DFT results

compound  space group  functional  average distance between S and its 4 nearest neighbours [Å]
GeS₂Sc₂SeTe  Imm2  PBEsol  2.620
Cu$_2$CdSnTe$_2$S$_2$  Fmm2, No. 42  PBEsol  2.421
La$_4$SO$_3$Te$_2$  C222, No. 21  PBEsol  2.610